DFT results

formula, symmetry, theory, result
Zr8Pd3In, P4/mmm, DFT-r2SCAN, unscreened intraband plasma energy 3.64 eV; smallest principal Drude plasma energy ħω_p 2.78 eV; lowest bulk plasmon energy 14.32 eV; Q_LSP (−ε′/ε″) at 633 nm 0.11; solar absorptance αs (opaque) 39 %; visible light transmittance of a 10 nm film 18 %
BaMgAgAl, R3m, DFT-r2SCAN, real part of the dielectric function at 633 nm -6.1; imaginary permittivity ε″ at 633 nm 9.3
Ba2Pd, I41/amd, DFT-r2SCAN, DOS at EF 0.60 per eV per atom
Ru4Al3P, Pmmm, DFT-r2SCAN, DOS at EF 0.44 per eV per atom
LiCd2IO6, R-3, DFT-r2SCAN, VB1–VB2 splitting 0.00 eV
TlScSe2, R-3m, r2SCAN+rVV10, number of electrons in occupied 6s states per Tl atom 1.9; occupied Tl 6s band center relative to the valence band maximum -5.39 eV; number of electrons in occupied 6p states per Tl atom 1.0; number of electrons in occupied 3d states per Sc atom 1.6; number of electrons in occupied 4p states per Se atom 4.7; occupied Se 4p band center relative to the valence band maximum -3.08 eV
AgBi, P21/m, r2SCAN+rVV10, number of electrons in occupied 4d states per Ag atom 9.8; normalized first moment of the occupied Ag 4d projected density of states about EF -5.12 eV; number of electrons in occupied 6s states per Bi atom 1.9; normalized first moment of the occupied Bi 6s projected density of states about EF -10.97 eV; number of electrons in occupied 6p states per Bi atom 3.4; normalized first moment of the occupied Bi 6p projected density of states about EF -2.93 eV
BaAg2In2, Pnma, DFT-r2SCAN, number of electrons in occupied 5p states per In atom 2.5; normalized first moment of the occupied In 5p projected density of states about EF -2.18 eV